Calculated properties

(0001)-oriented α-Al<sub>2</sub>O<sub>3</sub> with a hydroxylated surface, 15.3 bridge-bonded OH per nm², reaction O-AlMe(OiPr)* → O-AlHMe* + Me2C=O (β-hydride elimination; following O-H* + AlMe2(OiPr) → O-AlMe(OiPr)* + CH4; the grafted Al is bonded to one O and one OH of the surface), lateral cell area of 1.37 nm² | ωB97M-V//r²SCAN+rVV10 (remark: not checked against measurements; a lower path may exist) | forward reaction barrier, E<sub>a</sub>,fwd 2.40 eV | ΔE‡_rev (adsorbed products) 0.55 eV | E<sub>a</sub>,overall incl. desorption (largest energy increase from any state to a later one) 2.53 eV
LaF<sub>3</sub>(0001), ligand transfer F* + HCl → Cl* + HF, which hands Cl to a top La atom (originally bonded to 9 F), A = 1.33 nm² per surface cell | rev-vdW-DF2//r²SCAN+rVV10 (remark: r2SCAN+rVV10 missed its lab check on barriers) | activation barrier relative to the adsorbed state 0.20 eV | transition state energy with respect to the separated reactants -0.29 eV | barrier for the reverse step, starting from the adsorbed products 0.29 eV | E<sub>a</sub>,overall (largest rise from any state to a later one, incl. desorption) 0.47 eV
bare Ir(111) slab, reaction aniline → NHPh* + H* (by N-H scission), slab cell with a surface area of 1.02 nm² | RPBE//r²SCAN+rVV10 (remark: r2SCAN+rVV10 missed its lab check on barriers) | activation energy from the adsorbed state 1.03 eV | E<sub>TS</sub> relative to the separated reactants 0.75 eV
bare GaN(10-10) slab, etch step PF3(g) → F (on 1 Ga) + PF2 (on 1 Ga and 1 N) (PF3 breaking its P-F bond), 0.99 nm² slab model | RPBE//r²SCAN+rVV10 (remark: not checked against measurements; the path starts from an adduct; the saddle covers only a later part of the step) | activation barrier relative to the adsorbed reactants 0.11 eV | TS energy relative to isolated reactants 0.31 eV | overall E<sub>a</sub> (max. rise from any state to a later state) 0.31 eV
H-covered Si(001)-2×1, strained by −1.5% in its plane, reaction PH3(g) + H* → PH2* + H2(g) (exchange with a surface group; the two bonds swap partners) at a surface Si atom, 2.29 nm² cell | RPBE//r²SCAN+rVV10 (remark: not checked against measurements) | activation barrier relative to the adsorbed state 2.09 eV | E<sub>TS</sub> relative to separated reactants 2.31 eV | ΔE‡_rev (adsorbed products) 2.36 eV | E<sub>a</sub>,overall incl. desorption (largest energy increase from any state to a later one) 2.31 eV
H-terminated Si(001)-(2×1) with one subsurface Ge atom directly below the reaction site, reaction Si2H6(g) + H* → SiH3* + SiH4(g) (exchange with a surface group; the molecule's Si atom gives one of its own H atoms to the leaving group, and takes the surface's) at a surface Si atom, lateral cell area of 2.36 nm² | r²SCAN+rVV10 (remark: not checked against measurements) | activation barrier relative to the adsorbed state 1.86 eV | E<sub>TS</sub> relative to separated reactants 1.52 eV | ΔE‡_rev (adsorbed products) 1.95 eV | E<sub>a</sub>,overall incl. desorption (largest energy increase from any state to a later one) 1.86 eV
amorphous SiO<sub>2</sub> with 4.1 × 10¹⁴ F atoms/cm², reaction F* + SiMe3(NMe2) → NMe2* + SiMe3F (SiMe3(NMe2) = (dimethylamino)trimethylsilane), slab cell with a surface area of 1.45 nm² | HSE06-D3(BJ)//r²SCAN+rVV10 (remark: r2SCAN+rVV10 missed its lab check on barriers; one patch of a glass that a learned potential made; the slab has a lower form) | activation energy from the adsorbed state 1.23 eV | E<sub>TS</sub> relative to the separated reactants 0.47 eV
NH<sub>2</sub>/NH<sub>3</sub>-terminated AlN(0001), with NH<sub>2</sub> on 3/4 and NH<sub>3</sub> on 1/4 of the topmost Al atoms, reaction N-H* + MoO2(acac)2 → N-MoO2(acac)* + Hacac (MoO2(acac)2 = bis(acetylacetonato)dioxomolybdenum), slab cell with a surface area of 1.00 nm² | rev-vdW-DF2//r²SCAN+rVV10 (remark: r2SCAN+rVV10 missed its lab check on barriers; a higher saddle may lie on the way; an unconfirmed saddle; crowded by its periodic images; the polar slab has an unscreened field) | activation energy from the adsorbed state 1.94 eV